According to SevenNet-l3i5 (machine-learned potential), tetragonal Sr$_2$HfSe$_4$ [I4/mmm, no. 139] has a G$_{VRH}$ of 14.18 GPa, a VRH Young's modulus of 38.95 GPa, an elastic stiffness coefficient c$_{11}$ of 97.19 GPa, an elastic stiffness coefficient c$_{12}$ of 22.48 GPa, an elastic stiffness coefficient c$_{13}$ of 32.06 GPa and an elastic stiffness coefficient c$_{33}$ of 95.20 GPa. At the PET-MAD-S 1.6 (machine-learned potential) level, tetragonal Li$_2$Cu$_2$TiS$_4$ [I$\bar{4}$2m, no. 121] shows a G$_{VRH}$ of 20.38 GPa, a VRH Young's modulus of 52.84 GPa, an elastic stiffness coefficient c$_{11}$ of 94.30 GPa, an elastic stiffness coefficient c$_{12}$ of 26.62 GPa, an elastic stiffness coefficient c$_{13}$ of 28.10 GPa and an elastic stiffness coefficient c$_{33}$ of 50.87 GPa. According to PET-OMAD-S (machine-learned potential), monoclinic Zn$_2$GeSiN$_4$ [Pm, no. 6] has a G$_{VRH}$ of 87.93 GPa, a VRH Young's modulus of 223.9 GPa, a Poisson's ratio (Hill) of 0.273, a polycrystalline P-wave velocity of 7.203 km s⁻¹, a S-wave velocity of the polycrystalline material of 4.023 km s⁻¹ and a Debye temperature from elastic wave velocities of 599.9 K. At the PET-MAD-S 1.6 (machine-learned potential) level, trigonal SrPbSO$_6$ [P312, no. 149] shows a G$_{VRH}$ of 48.17 GPa, a VRH Young's modulus of 125.3 GPa, an elastic stiffness coefficient c$_{11}$ of 229.1 GPa, an elastic stiffness coefficient c$_{12}$ of 125.3 GPa, an elastic stiffness coefficient c$_{13}$ of 50.94 GPa and an elastic stiffness coefficient c$_{33}$ of 117.3 GPa. According to DFT-LDA, trigonal SnSi$_5$ [P3m1, no. 156] has a G$_{VRH}$ of 52.53 GPa, a VRH Young's modulus of 130.2 GPa, an elastic stiffness coefficient c$_{11}$ of 156.2 GPa, an elastic stiffness coefficient c$_{12}$ of 51.04 GPa, an elastic stiffness coefficient c$_{13}$ of 39.41 GPa and an elastic stiffness coefficient c$_{33}$ of 177.2 GPa. At the rVV10 level, monoclinic Bi$_2$Sb$_2$SeTe$_5$ [C2/m, no. 12] shows a G$_{VRH}$ of 19.47 GPa, a VRH Young's modulus of 49.09 GPa, a highest zone-center phonon frequency of the computed cell of 150.1 cm^-1, an enthalpy of mixing ΔH$_{mix}$ from the C2/m end members Sb$_4$SeTe$_5$ and Bi$_4$SeTe$_5$ of 5.223 meV per atom and a Poisson's ratio (Hill) of 0.261. At the PET-OMat-S (machine-learned potential) level, tetragonal Ca$_2$Ni [I4/mcm, no. 140] shows a G$_{VRH}$ of 18.77 GPa, a VRH Young's modulus of 47.76 GPa, an elastic stiffness coefficient c$_{11}$ of 67.24 GPa, an elastic stiffness coefficient c$_{12}$ of 22.38 GPa, an elastic stiffness coefficient c$_{13}$ of 21.54 GPa and an elastic stiffness coefficient c$_{33}$ of 51.72 GPa. According to MACE-MPA-0 (machine-learned potential), tetragonal SrFeRhP$_2$ [I$\bar{4}$m2, no. 119] has a G$_{VRH}$ of 35.04 GPa, a VRH Young's modulus of 92.19 GPa, an elastic stiffness coefficient c$_{11}$ of 179.1 GPa, an elastic stiffness coefficient c$_{12}$ of 48.98 GPa, an elastic stiffness coefficient c$_{13}$ of 58.09 GPa and an elastic stiffness coefficient c$_{33}$ of 93.13 GPa. At the PET-OMat-S+D3(BJ) (machine-learned potential) level, LiZnP [F-43m] shows a G$_{VRH}$ of 63.09 GPa, a VRH Young's modulus of 147.2 GPa, an elastic stiffness coefficient c$_{11}$ of 146.7 GPa, an elastic stiffness coefficient c$_{12}$ of 37.21 GPa, an elastic stiffness coefficient c$_{44}$ of 69.36 GPa and a Poisson's ratio (Hill) of 0.167. At the HSE06 hybrid DFT level, hexagonal Na$_2$Zn$_2$GeSn [P$\bar{6}$m2, no. 187] shows a G$_{VRH}$ of 27.70 GPa, a VRH Young's modulus of 66.74 GPa, an elastic stiffness coefficient c$_{11}$ of 110.6 GPa, an elastic stiffness coefficient c$_{12}$ of 23.07 GPa, an elastic stiffness coefficient c$_{13}$ of 16.47 GPa and an elastic stiffness coefficient c$_{33}$ of 42.34 GPa. At the PET-MAD-S 1.6 (machine-learned potential) level, monoclinic La$_2$TaNbS$_8$ [C2, no. 5] shows a G$_{VRH}$ of 27.46 GPa, a VRH Young's modulus of 72.78 GPa, a highest zone-center phonon frequency of the computed cell of 429.5 cm^-1, a Poisson's ratio (Hill) of 0.325, a polycrystalline P-wave velocity of 4.726 km s⁻¹ and a S-wave velocity of the polycrystalline material of 2.405 km s⁻¹. According to SevenNet-0 (machine-learned potential), Sc2O2S [P-3m1] has a G$_{VRH}$ of 59.93 GPa, a VRH Young's modulus of 156.9 GPa, an elastic stiffness coefficient c$_{11}$ of 214.7 GPa, an elastic stiffness coefficient c$_{12}$ of 103.7 GPa, an elastic stiffness coefficient c$_{13}$ of 90.89 GPa and an elastic stiffness coefficient c$_{33}$ of 233.1 GPa. At the PET-OMAD-S (machine-learned potential) level, tetragonal VGe$_2$ [I4/mmm, no. 139] shows a G$_{VRH}$ of 99.64 GPa, a VRH Young's modulus of 241.3 GPa, an elastic stiffness coefficient c$_{11}$ of 213.0 GPa, an elastic stiffness coefficient c$_{12}$ of 124.8 GPa, an elastic stiffness coefficient c$_{13}$ of 73.13 GPa and an elastic stiffness coefficient c$_{33}$ of 284.0 GPa. According to PET-OMat-S (machine-learned potential), ScPtNiGa [P-6m2] has a G$_{VRH}$ of 45.25 GPa, a VRH Young's modulus of 121.3 GPa, an elastic stiffness coefficient c$_{11}$ of 195.1 GPa, an elastic stiffness coefficient c$_{12}$ of 105.3 GPa, an elastic stiffness coefficient c$_{13}$ of 86.00 GPa and an elastic stiffness coefficient c$_{33}$ of 196.2 GPa. At the r2SCAN meta-GGA level, Ga4PAs3 [Pm] shows a G$_{VRH}$ of 49.54 GPa, a VRH Young's modulus of 122.3 GPa, a Poisson's ratio (Hill) of 0.235, an empirical-model Hv of 7.480 GPa and a polycrystalline P-wave velocity of 5.333 km s⁻¹. According to PET-OMAD-S (machine-learned potential), monoclinic Rb$_4$AuBr$_2$Cl [P2/m, no. 10] has a G$_{VRH}$ of 6.97 GPa, a VRH Young's modulus of 17.90 GPa, a Poisson's ratio (Hill) of 0.284, a polycrystalline P-wave velocity of 2.433 km s⁻¹, a S-wave velocity of the polycrystalline material of 1.336 km s⁻¹ and a Debye temperature from elastic wave velocities of 130.7 K.